Simulation summary

crystal; symmetry; theory; result
Bi₂ZnPdO₆; P2₁/c, #14; r²SCAN; "density 9.12 g/cm³; cohesive energy 3.83 eV/atom"
Ag4PbSI4; P3m1; r²SCAN; "density 5.89 g/cm³; energy above competing phases 42 meV/atom; cohesive energy 2.57 eV/atom"